* magnesium chloride, 2D sheet: PBE ionization energy 8.78 eV